| Compound | Space group | Case | Functional | Remark | Result | expt. |
|---|---|---|---|---|---|---|
| In3Te4 | Fd-3m | - | r2SCAN | - | lattice constant a 12.45 Å | - |
| In$_{3}$Lu(111) slab | Pm-3m | t$_{film}$ = 7.8 Å | LDA | doubtful: it includes the strain energy of another functional's geometry | surface energy 0.95 J/m2 | - |
| Ba4Zr2SnPbO12 | I4/mmm | - | r2SCAN | doubtful: it includes the strain energy of another functional's geometry | energy of mixing from Ba2ZrSnO6 and Ba2ZrPbO6 in the P4/mmm structure -2.636 meV/atom | - |
| cubic tin telluride(001) slab | - | t$_{film}$ = 6.3 Å | PBE | - | electron affinity 3.27 eV | SnTe (cubic, Fm-3m): electron affinity 4.5 eV (298 K) |